Calculated properties

PBEsol gives V diffusion along the Σ7 (21-30)[0001] symmetric tilt grain boundary in hcp Ru (remark: the same calculation in r2SCAN missed its lab check) an energy penalty for substitutional occupancy by V relative to its most stable state there of 0.00 eV, a relative energy of the substitutional V–vacancy pair on Ru sites, referenced to the most stable V state there of 1.28 eV and an energy of the V interstitial/interstitialcy relative to the lowest-energy V configuration there of 1.28 eV.